When one helium atom introduced into the amorphous Ti37Al27C36 structure (in one cell, at the most stable site, with nearby atoms Ti 1.87, Al 2.41, Al 2.48 Å away) is calculated with r²SCAN (remark: a learned potential made the glass), the vibrational frequency of He in the fixed host (lowest of three modes) is 355 cm⁻¹, the vibrational frequency of He in the fixed host (middle of three modes) is 464 cm⁻¹ and the vibrational frequency of He in the fixed host (highest of three modes) is 932 cm⁻¹.